At the DFT (PBEsol) level, the (111) surface plane of diamond-cubic germanium in Fd-3m, no. 227 (d<sub>slab</sub> = 9.9 Å, hydrogen termination) shows an ionization energy of 4.47 eV.

According to DFT (PBEsol), the (11-20) surface plane of wurtzite indium(III) nitride (t<sub>film</sub> = 8.8 Å) has a mean distance to the nearest neighbour of 2.110 Å, a distance between the film's outermost nuclei of 7.152 Å and a shortest distance between two atoms of 2.056 Å.

At the DFT (PBEsol) level, the (11-20) surface plane of rhombohedral AlBiO<sub>3</sub> in R-3, no. 148 (t<sub>film</sub> = 10.1 Å) shows a calculated smallest direct gap of 2.633 eV.

At the DFT (PBE) level, the (100) surface plane of monoclinic Al<sub>5</sub>Ga in C2/m, no. 12 (t<sub>film</sub> = 12.0 Å) shows a density of states within about 0.2 eV of the Fermi level of 0.399 states/eV per atom.

At the DFT (PBE) level, silicon incorporated on the aluminum sublattice in hexagonal AlCu in P-6m2, no. 187 (1 of 18 replaced) (remark: doubtful) shows a substitution energy of 0.76 eV.

At the DFT (PBEsol) level, monoclinic HfN<sub>3</sub>TiZr in C2, no. 5 shows a density of states within about 0.4 eV of the Fermi level of 0.391 states/eV per atom.

At the DFT (PBEsol) level, the (010) surface plane of monoclinic CuF<sub>4</sub>Na<sub>2</sub> in P2<sub>1</sub>/c, no. 14 (t<sub>film</sub> = 4.6 Å) shows a surface energy of 0.34 J/m².

According to MACE-MPA-0 (machine-learned potential), tetragonal Cd<sub>2</sub>Eu<sub>3</sub>Hg<sub>2</sub>Lu in P-4m2, no. 115 has a shear modulus (Hill average) of 20.34 GPa, a Young's modulus (Hill average) of 51.78 GPa, a highest zone-centre vibration of the computed cell of 98.86 cm⁻¹, an energy of mixing from Eu2HgCd and Lu2HgCd in the Fm-3m structure of 24.73 meV/atom, a Poisson's ratio (Hill average) of 0.273 and a longitudinal speed of sound in a polycrystal of 2.680 km/s.

According to DFT (PBEsol), monoclinic N<sub>4</sub>Ti<sub>3</sub>Zr in C2/m, no. 12 has a formation energy of -1.89 eV per atom.

According to DFT (PBE), an atomically thin sheet of Al<sub>5</sub>InS<sub>2</sub>Se<sub>3</sub>Te (remark: doubtful) has an ionization energy of 5.41 eV.

At the DFT (r2SCAN) level, rhombohedral MoO<sub>6</sub>TaV<sub>2</sub> in R3, no. 146 shows a magnetic moment of 0.30 μB per atom.

According to DFT (PBE), monoclinic Ba<sub>2</sub>MnO<sub>3</sub> in C2/c, no. 15 (remark: not the ground state; without LO-TO splitting) has a highest zone-center phonon of 538 cm⁻¹.

At the DFT-LDA level, the (100) surface plane of orthorhombic B<sub>4</sub>V<sub>3</sub> in Immm, no. 71 (t<sub>film</sub> = 7.4 Å) (remark: doubtful: it includes the strain energy of another functional's geometry) shows a surface energy of 4.42 J/m².

At the HSE06@PBE level, the (001) surface of α-cristobalite SiO2 in P43212 (7.1 Å film) shows a calculated band gap of 5.43 eV. Experiment gives bulk SiO2 (phase not stated) a band gap of 9.0 eV (indirect).

According to r²SCAN+D3(BJ), monoclinic CdO<sub>3</sub>Sn<sub>2</sub> in C2/m, no. 12 has a calculated widest gap near the Fermi level of 1.522 eV and a calculated gap between filled and empty levels of 1.522 eV.

According to PET-OMat-S (machine-learned potential), cubic C<sub>3</sub>Si<sub>5</sub> in P-43m, no. 215 has a volume of 12.7 Å³ per atom.